[r²SCAN] amorphous In-Ga-O with In:Ga = 1:2, Ga atom (bonded to 5 O; to 4 O without the defect; 2.63 Å from the defect) at an O vacancy (charge +2; the missing O was bonded to 3 Ga; nearest metals Ga at 1.9 Å, Ga at 2.2 Å, Ga at 2.6 Å, In at 2.8 Å and Ga at 3.1 Å) (remark: such values missed their lab check; a learned potential made the glass; includes a lasting rearrangement of the glass; the sign means little, as η is near 1): quadrupole coupling C_Q of ⁷¹Ga = 16.1 MHz, field-gradient asymmetry η = 0.92